Calculated properties

## HfNZr<sub>2</sub> in Immm, (010)-oriented surface, 8.8 Å thick film
HSE06 results
work function: 3.33 eV